Calculated properties

* RbPuO(AsO4) (No. 15): DFT-r2SCAN electron density-of-states effective mass 9.0 m_e, NC (300 K) 6.8e+20 cm⁻³, energy difference from the first conduction band to the next with the same spin 0.14 eV, ΔE from CBM to opposite-spin CBM 1.38 eV, hole effective mass 6.2 m_e, valence band DOS mass 9.9 m_e
* KAuPSe2S (No. 12): r2SCAN+rVV10 electron density-of-states effective mass 0.66 m_e, NC (300 K) 1.3e+19 cm⁻³, spacing of the two lowest CBs 0.54 eV, hole effective mass 0.82 m_e, valence band DOS mass 1.6 m_e, effective density of states in the valence band at 300 K 5e+19 cm⁻³